{"formula": "amorphous In-Zn oxide (In:Zn = 1:2)", "case": "In atom (neighbours O at 2.06, 2.08, 2.14, 2.19 and 2.20 Å; nearest metal In at 3.19 Å; 2.48 Å from the defect) at interstitial H (charge 0; as H on metal; nearest metals Zn at 1.7 Å, In at 2.1 Å, In at 2.5 Å, Zn at 2.9 Å and Zn at 3.0 Å)", "xc": "LAK on r2SCAN geometries", "remark": "a learned potential made the glass; the structure isn't a minimum in HSE06; this form is never the stable one in HSE06", "s-channel spin population in the atom's projector augmented-wave sphere [electrons]": -0.002, "p component of the local spin magnetization in the PAW sphere [electrons]": -0.002, "atomic d spin population ρd within the PAW radius [electrons]": 0.001}
{"formula": "clean Ru(0001)", "case": "bis(ethylcyclopentadienyl)ruthenium adsorbed on a full inhibitor layer of benzenethiol (bound by PhSH → C6H5* + S* + ½ H2; 1.9 per nm²), 1.57 nm² supercell", "xc": "rev-vdW-DF2//r2SCAN+rVV10", "remark": "not checked against measurements", "adsorption energy for molecular (undissociated) adsorption, negative if favourable [eV]": -0.77}